an O vacancy near the interface of SiO2 on Si3N4 (1.5 Å into the amorphous SiO2 from interface 1, at a site bonded to 2 Si) was studied in TASK (remark: one site in one model; one charge is only metastable; includes a wider rearrangement of the stack; the carrier is trapped on other atoms nearby; the same calculation in HSE06 missed its lab check), where its +1/0 CTL referenced to the VBM of amorphous Si3N4 equals -1.47 eV.